Computed values

Formula & Symmetry & Method & Result \\
\hline
Fe3Pt2Co5 & P4/mmm, No. 123 & PBEsol & energy of formation -0.02 eV per atom \\
Sr2CaNAs & P4/mmm, No. 123 & r2SCAN & volume 24.8 Å³ per atom \\
IrNiSi & P4/nmm, No. 129 & AM05+SOC & density of states within about 0.2 eV of the Fermi level 0.776 states/eV per atom \\
CsGaSe2 & C2/c, No. 15 & SOGGA & lowest optical phonon at the zone centre (negative if imaginary) 26.53 cm⁻¹ \\